First-principles data

formula & space group & system & theory & remark & E$_{f}$ [eV] \\
\hline
AgIn$_{5}$S$_{4}$Se$_{4}$ & P$\bar{4}$2m & $\mathrm{Cu_{i}}^{×}$ center, 28-atom cell, from the pure elements & GGA-PBEsol & - & 0.42 \\
PdAu$_{2}$In & I$\bar{4}$m2 & $\mathrm{Pd_{In}}^{×}$ center, 32-atom cell, from the pure elements & PET-MAD-S 1.6 (machine-learned potential) & - & 0.56 \\
ScZr$_{6}$N$_{8}$ & Fm$\bar{3}$m & $\mathrm{N_{i}}^{×}$ center, 30-atom cell, from the pure elements & HSE & doubtful: it includes the strain energy of another functional's geometry & 3.46 \\
MgZr$_{4}$InC$_{2}$ & P$\bar{6}$m2 & $\mathrm{Mg_{Zr}}^{×}$ center (site 2 of 2), 32-atom cell, from the pure elements & MACE-MPA-0 (machine-learned potential) & - & 1.44 \\
In$_{4}$GaAlN$_{6}$ & R3 & $\mathrm{Cu_{i}}^{×}$ center, 24-atom cell, from the pure elements & N12 & doubtful: it includes the strain energy of another functional's geometry & 3.24 \\
RbMnP & P4/nmm & $\mathrm{V_{P}}^{×}$ center, 24-atom cell, from the pure elements & PET-OMat-S (machine-learned potential) & - & 3.43 \\
alpha-dipotassium tetrabromozincate & - & $\mathrm{V_{K}}^{×}$ center (site 1 of 2), 28-atom cell, from the pure elements & HSE & doubtful: it includes the strain energy of another functional's geometry & 5.33 \\
AuAsTe & P$\bar{1}$ & $\mathrm{Ar_{i}}^{×}$ center, 30-atom cell, from the pure elements & GGA-PBEsol & - & 2.72 \\